When the reaction RuO(tmm)* → Ru(tmm)* + O* on Ru(10-15) (tmm: trimethylenemethane) is calculated with r2SCAN+rVV10//rev-vdW-DF2 (remark: the same calculation in rev-vdW-DF2 missed its lab check), the reaction barrier measured from the adsorbed reactant is 0.86 eV.